Calculations on monoclinic Cd2Ag4Ge2SeSTe6 (Pm, No. 6) with HSE06 (remark: doubtful: it includes the strain energy of another functional's geometry) yield an energy of mixing from Ag2CdGeSeTe3 and Ag2CdGeSTe3 in the Ama2 structure of -0.376 meV/atom.